First-principles data

HSE gives a Ta–La defect pair (Ta_Hf–La_Hf) in m-HfO₂ (remark: the host may rearrange around La_Hf–Ta_Hf(+2); the host may rearrange around La_Hf(+1)) a binding energy Eb for (La_Hf–Ta_Hf)⁺² from La_Hf⁺¹ + Ta_Hf⁺¹ (positive = bound) of 0.07 eV. HSE gives Al on In's site next to C on O's site in bixbyite In2O3 (Ia-3) a binding energy Eb for n-type limit, EF = Ec (positive = bound) of 0.87 eV and a binding energy Eb for neutral defects (positive = bound) of 0.87 eV. HSE gives a vacancy–Al defect pair (V_Si–Al_Si) in 3C-SiC (F4̄3m) (remark: Al_Si–v_Si(-1) can rearrange into a lower defect; Al_Si–v_Si can rearrange into a lower defect; v_Si can rearrange into a lower defect) a binding energy Eb for (Al_Si–V_Si)⁻¹ from Al_Si⁻¹ + V_Si⁰ (positive = bound) of -0.10 eV. r²SCAN predicts that a Li–In defect pair (Liᵢ–In_Ga) in monoclinic Ga₂O₃ has a binding energy Eb for (In_Ga–Liᵢ)⁺¹ from In_Ga⁰ + Liᵢ⁺¹ (positive = bound) of 0.09 eV.